{"formula": "IrScY", "sg": "No. 62", "case": "(001)-oriented surface, 12.8 Å thin film", "xc": "HSEsol", "calculated electronic band gap [eV]": 0.0}
{"formula": "Ge6Hf5Mo5", "sg": "No. 150", "case": "neutral hafnium monovacancy (15-fold site), supercell size: 32 atoms", "xc": "HSE12s", "density of electronic states g(E) within roughly 0.4 eV on either side of the Fermi level [states/eV per atom]": 0.399}
{"formula": "ordered VW2.5Mo2.5", "sg": "No. 12", "case": "neutral molybdenum monovacancy (site 3 of 3), 36-atom host supercell, chemical potentials taken from the elemental phases", "xc": "PET-MAD-S 1.6 (machine-learned potential)", "defect formation enthalpy ΔH_f [eV]": 3.3}
{"formula": "GaSb2Ti5", "sg": "No. 140", "case": "(101)-oriented surface, 6.9 Å thin film", "xc": "HSE06", "WF [eV]": 3.7}
{"formula": "C2Sb2Ti3V", "sg": "No. 156", "case": "(11-20)-oriented surface, 4.8 Å thin film", "xc": "PBEsol", "density of electronic states g(E) within roughly 0.2 eV on either side of the Fermi level [states/eV per atom]": 0.623}
{"formula": "AlHRbSb", "sg": "No. 160", "xc": "r2SCAN+SOC", "electron band mass [m0]": 0.40}
{"formula": "BaPtZn", "sg": "No. 194", "case": "neutral platinum monovacancy, supercell size: 24 atoms", "xc": "HSE06", "density of electronic states g(E) within roughly 0.4 eV on either side of the Fermi level [states/eV per atom]": 0.387}
{"formula": "CuNi3", "sg": "No. 166", "case": "(11-20)-oriented surface, 7.4 Å thin film", "xc": "MEAM (force field)", "specific surface energy [J/m^2]": 1.8}
{"formula": "AlHfRh4Zn2", "sg": "No. 123", "case": "cadmium-on-aluminum substitution, 1 out of 4", "xc": "PBEsol", "density of electronic states g(E) within roughly 0.4 eV on either side of the Fermi level [states/eV per atom]": 0.275}
{"formula": "AgAlCuGaSe4", "sg": "No. 6", "xc": "HSE06", "hole effective mass (harmonic mean over directions) [m0]": 0.353, "AgCuAl2Se4–AgCuGa2Se4 mixing energy (Amm2 endmembers as reference) [meV atom⁻¹]": 0.626}
{"formula": "Al4ScY5", "sg": "No. 123", "xc": "PET-MAD-S 1.6 (machine-learned potential)", "atomic volume [Å^3/atom]": 25}
{"formula": "Pt2Se8SnTi", "sg": "No. 8", "case": "freestanding sheet, N = 3 layers", "xc": "rVV10", "remark": "doubtful: the reference from which the result counts may be unsound", "CBM depth below vacuum [eV]": 5.2}
{"formula": "Bi2PoSe2", "sg": "No. 160", "xc": "vdW-DF-C09", "calculated electronic band gap [eV]": 0.3}
{"formula": "Br2CdCl2Rb2", "sg": "No. 139", "xc": "HSE06", "calculated largest E_g near the Fermi energy [eV]": 4.082, "calculated electronic gap between occupied and empty levels [eV]": 4.082}
{"formula": "Ga2LaPdRh", "sg": "No. 119", "case": "silicon-on-gallium substitution, 1 out of 10", "xc": "r²SCAN", "density of electronic states g(E) within roughly 0.4 eV on either side of the Fermi level [states/eV per atom]": 0.600}
{"formula": "platinum ditelluride", "sg": "No. 164", "xc": "r²SCAN", "unit cell dimension a [Å]": 4.047, "cell length c [Å]": 5.511, "observed": "a = 4.01, c = 5.201 Å (CdI2 type)"}
{"formula": "Mg2ScPd3", "sg": "P4/mmm", "xc": "PBEsol", "density of electronic states g(E) within roughly 0.4 eV on either side of the Fermi level [states/eV per atom]": 0.438}
{"formula": "HfPt9Zn2", "sg": "No. 123", "case": "neutral antisite hafnium on the zinc sublattice, supercell size: 24 atoms", "xc": "r2SCAN+SOC", "density of electronic states g(E) within roughly 0.4 eV on either side of the Fermi level [states/eV per atom]": 0.572}
{"formula": "Co2CuRu", "sg": "No. 160", "xc": "MS1", "density of electronic states g(E) within roughly 0.4 eV on either side of the Fermi level [states/eV per atom]": 0.885, "spin polarization ratio near the Fermi energy [%]": -13.41, "largest atomic spin magnetic moment [Bohr magnetons]": 1.821}
{"formula": "CoMn2Ni8Pt", "sg": "No. 10", "case": "aluminum-on-nickel substitution (site 2 of 5), doped with 12.5% aluminum", "xc": "PBEsol", "density of electronic states g(E) within roughly 0.4 eV on either side of the Fermi level [states/eV per atom]": 1.208, "spin polarization ratio near the Fermi energy [%]": -2.49, "net μ_spin per cell [Bohr magnetons]": 9.916, "largest atomic spin magnetic moment [Bohr magnetons]": 2.973}
{"formula": "FePt2Au", "sg": "R-3m", "case": "(11-20) surface, 4.1 Å film", "xc": "HSE06", "remark": "doubtful: it includes the strain energy of another functional's geometry", "specific surface energy [J/m^2]": 1.6}
{"formula": "C4Hf8N", "sg": "No. 166", "xc": "HISS", "calculated electronic band gap [eV]": 0.0}
{"formula": "Al2MoTi", "sg": "No. 44", "case": "(010)-oriented surface, 6.3 Å thin film", "xc": "optB88-vdW", "remark": "doubtful: it includes the strain energy of another functional's geometry", "specific surface energy [J/m^2]": 1.9}
{"formula": "CuGaMg4", "sg": "No. 15", "case": "(001)-oriented surface, 4.8 Å thin film", "xc": "SG4", "remark": "doubtful: it includes the strain energy of another functional's geometry", "specific surface energy [J/m^2]": 1.0}